DFT results

Zr<sub>4</sub>NbPd<sub>3</sub> intermetallic, (110) surface slab, around 7 angstroms thick, outermost palladium swapped out for nickel / HISS+SOC / calculated band-gap energy 0.00 eV
trigonal In<sub>2</sub>AlPAs<sub>2</sub>(10-10) (space group P-3m1, trigonal), 6.7-Å-thick slab / r2SCAN+SOC / calculated band-gap energy 0.00 eV